Computed values

At the transition-state theory on ωB97M-V//r2SCAN+rVV10 level, the reaction [C4H7O2]* + HfCl4 → Cl* + [C4H7O2]HfCl3 at a full inhibitor layer of butanoic acid (bound by nPrCOOH + NH2* → C4H7O2* + NH3; 4.3 per nm²) on amorphous Si$_3$N$_4$ with surface densities of 4.3 NH$_2$ and 4.3 NH per nm² (1.16 nm² cell, gas at 10 Pa) (remark: not checked against measurements; a higher saddle may lie on the way; an unconfirmed saddle; its edge-sharing tetrahedra may be unusually reactive; one patch of a glass that a learned potential made; the separated products may be too high; the slab has a lower form; with estimated vibrations) shows a log10(r$_{net}$ / s⁻¹) per site at 150 °C, competing reactions neglected of -23.0, a log10(r$_{net}$ / s⁻¹) per site at 250 °C, competing reactions neglected of -17.2 and a log10(r$_{net}$ / s⁻¹) per site at 350 °C, competing reactions neglected of -14.7.
At the transition-state theory on r2SCAN+rVV10 level, the reaction O-[C5H13O2Si]* + MoO2Cl2 → O-MoOCl2(O[C5H13O2Si])* at a full inhibitor layer of trimethoxy(propyl)silane (bound by Si(nPr)(OMe)3 + H* → SiC5H13O2* + CH4O; 2.8 per nm²), less one molecule per cell, on amorphous SiO$_2$ with 4.1×10¹⁴ OH/cm² (1.45 nm² cell, gas at 10 Pa) (remark: not checked against measurements; from a constrained structure, not a true saddle; one patch of a glass that a learned potential made; the product can fall back, so it assumes a further step that takes 1 s; the slab has a lower form; the true top may be higher; with estimated vibrations) shows a log10(r$_{net}$ / s⁻¹) per site at 250 °C, competing reactions neglected of -10.9, a log10(r$_{net}$ / s⁻¹) per site at 400 °C, competing reactions neglected of -11.5 and a log10(r$_{net}$ / s⁻¹) per site at 550 °C, competing reactions neglected of -11.9.
At the transition-state theory on r2SCAN+rVV10 level, the reaction Ru(dmbd)(CO)3 → Ru(dmbd)(CO)2* + CO* (Ru(dmbd)(CO)3 = tricarbonyl(2,3-dimethylbutadiene)ruthenium) at a full inhibitor layer of bis(dimethylamino)dimethylsilane (bound by SiMe2(NMe2)2 → SiC6H17N2* + ½ H2; 1.9 per nm²) on bare (0001) face of ruthenium (1.57 nm² cell, gas at 10 Pa) (remark: not checked against measurements; from a constrained structure, not a true saddle; the inhibitors move aside, over an unknown barrier; the top may be a constrained point on the way into the layer; with estimated vibrations) shows a log10(r$_{net}$ / s⁻¹) per site at 150 °C, competing reactions neglected of -12.5, a log10(r$_{net}$ / s⁻¹) per site at 250 °C, competing reactions neglected of -10.6 and a log10(r$_{net}$ / s⁻¹) per site at 350 °C, competing reactions neglected of -9.3.
At the transition-state theory on ωB97M-V//r2SCAN+rVV10 level, the reaction [C5H5N]* + MoO2Cl2 → [C5H5N]·MoO2Cl2 at a full inhibitor layer of pyridine (bound by pyridine → pyridine*; 0.9 per nm²) on amorphous Al$_2$O$_3$ with 7.2×10¹⁴ OH/cm² (1.11 nm² cell, gas at 10 Pa) (remark: not checked against measurements; one patch of a glass that a learned potential made; the slab has a lower form; with estimated vibrations) shows a log10(r$_{net}$ / s⁻¹) per site at 250 °C, competing reactions neglected of -4.6, a log10(r$_{net}$ / s⁻¹) per site at 400 °C, competing reactions neglected of -1.1 and a log10(r$_{net}$ / s⁻¹) per site at 550 °C, competing reactions neglected of -0.8.